Compound, Space group, Method, Remark, Formation energy [eV per atom]
orthorhombic InB3AsSb3, Amm2, DFT-PBEsol, -, 0.40
tetragonal ordered InAs0.875Sb0.125, P-4m2, hybrid DFT (HSE06), -, -0.34
hexagonal Y3NiZn2Al3, P-62m, vdW-DF2, -, -0.59
rhombohedral Ti2CrN, R3m, RPA@PBEsol, doubtful: it includes the strain energy of another functional's geometry, -0.72